Computed values

Q: What does PBEsol on HSE06 geometries give for the Al–Pt complex (Al_Si–Pt_Si) in Si (charge 0, spin 1/2, about C1 symmetry, nucleus: Si with 1 Pt at 2.34 Å and 3 Si at 2.34 to 2.39 Å, 4.02 Å from the atom with the most spin)?
A: The net spin on the atom (in its Voronoi cell) is 0.069 electrons.